Formula; Symmetry; expt.; Functional; Remark; Enthalpy of formation [eV atom⁻¹]
GePt6Si2; P31m; -; LDA; doubtful: it includes the strain energy of another functional's geometry; -0.55
KMoS2; P-1; -; PBEsol; -; -0.97
As4Co2Er4Zr5; P4/mbm; -; PBE; -; -0.77
ordered SnSe0.2Te0.8; C2/m; -; revPBE; -; -0.34
ordered ZnSe0.8Te0.2; I-4m2; -; PBEsol+D3(BJ); -; -0.53
ordered K0.5Na0.5F; R-3m; -; SevenNet-0+D3(BJ) (machine-learned potential); -; -2.77
C-type yttria; -; formation enthalpy = -1905.3 kJ/mol (298 K); PBE; doubtful: it includes the strain energy of another functional's geometry; -3.60
GaInSe2Te; P3m1; -; rev-vdW-DF2; -; -0.34
Cu3InO2; R-3m; -; SevenNet-l3i5 (machine-learned potential); -; -0.48
Co3Cu3Sb2; P-4m2; -; MACE-MPA-0 (machine-learned potential); -; 0.13
Rb3AgMnO4; C2/c; -; PBE+U; -; -1.44
TiGeO4; Pmn21; -; PBEsol; -; -2.47
AgClSSr; P4/nmm; -; BLYP; doubtful: it includes the strain energy of another functional's geometry; -1.52
C2CrNb; P-6m2; -; PBE; -; -0.04
Ge5Si; I-4m2; -; MACE-MPA-0 (machine-learned potential); -; 0.01
Li2TaNbS6; R3; -; MACE-MPA-0 (machine-learned potential); -; -0.91